Computed values

r2SCAN ΔSCF on r2SCAN+rVV10 geometries run on chlorinated α-Al2O3(0001), with 5.1 terminal Cl and 5.1 bridging OH per nm², O atom (in C9H21O3Ti; bonded to C and Ti) of the adsorbed product of the step O-H* + Ti(OiPr)4 → O-Ti(OiPr)3* + iPrOH, coverage 0.73 per nm² (remark: its lab check passed, but had no case like this; the product may have lower forms) finished: O 1s BE (vs. E_vac of the adsorbate-free surface, one-point calibration to experiment) = 538.51 eV, XPS chemical shift of O 1s from the substrate component = 0.38 eV, initial-state O 1s chemical shift referenced to the substrate signal = 1.42 eV, O 1s XPS shift due to final-state effects, measured from the substrate's own peak = -1.04 eV
rev-vdW-DF2 with HSE06 band edges run on BiSbTe3 (space group P2/m, #10), La-on-Sb substitution, an ordered alloy, with the pure elements as reservoirs (remark: an unsure finite-size correction; not checked against measurements) finished: E_form (EF at midgap) = -3.13 eV, most stable charge state with the Fermi level at midgap = 0.00 e
r2SCAN meta-GGA run on diffusion of the Ti vacancy along the coincidence interface of C54 TiSi2(001) with N-terminated wurtzite AlN(000-1), matched at 4:9 surface cells, rotated by 0.1°, AlN strained by 2.5% and 1.9%, with a the shortest axis and c the longest (remark: this method missed its lab check; an idealized interface) finished: point-defect segregation energy from bulk TiSi2 (negative if exothermic) = -2.05 eV
optB88-vdW//rev-vdW-DF2 run on the reaction CH2CHCHCH2* + O* → CH2CHCHCH* + OH* on Ir(100) (remark: not checked against measurements) finished: reaction energy at infinite separation of the adsorbed species = -0.24 eV